| compound | symmetry | system | method | result | expt. |
|---|---|---|---|---|---|
| antifluorite dimagnesium silicide | - | - | r²SCAN+SOC | formation energy -0.20 eV per atom | formation enthalpy = -0.2197 eV/atom (cubic) |
| indium orthoniobate | P2_1/c, #14 | - | PBE | density 6.417 g/cm3; average nearest-neighbor distance 2.015 Å; a-axis lattice constant 5.299 Å; lattice parameter b 5.081 Å; lattice parameter c 5.254 Å; β (conventional cell) 96.29 ° | - |
| HfTi3Si4 | Pm, #6 | ε_biax = -1.5% in the (001) plane | PET-MAD-S 1.6 (machine-learned potential) | average volume per atom 15.1 Å3/atom | - |
| ScAl2Sb3 | P-6m2, #187 | - | PET-OMAD-S (machine-learned potential) | bulk modulus 66 GPa | - |
| wurtzite aluminium nitride | - | uniaxial strain ε = +2% along [11-20] | PBE | calculated electronic band gap 4.04 eV | unstrained AlN (hexagonal, P63mc): band gap = 5.9 eV (293 K) |
| In2V2O3S3 | C2, #5 | - | HSE06 | magnetic moment per atom 0.40 μB/atom | - |
| Ru11Rh | Pmm2, #25 | - | PBE | near-Fermi-level density of states (DOS, window half-width ≈ 0.4 eV) 0.883 states/eV per atom | - |
| hcp Cu | P63/mmc | +3% biaxial strain in the (11-20) plane | MEAM (force field) | energy relative to the unstrained structure 15.13 meV per atom; mean in-plane normal stress in the tension-positive convention 6.746 GPa | - |